{"formula": "*RhH(PF₃)₄ → *Rh(PF₃)₄ + *H on NH*-precovered Rh(111), 5.7 NH* nm⁻²", "case": "periodic surface cell of 1.57 square nanometres", "xc": "optB88-vdW//rev-vdW-DF2", "remark": "the same calculation in rev-vdW-DF2 missed its lab check on clean surfaces' barriers; any barrier to entering the layer is left out", "E_a,app (from the gas-phase reactant) [eV]": -1.04}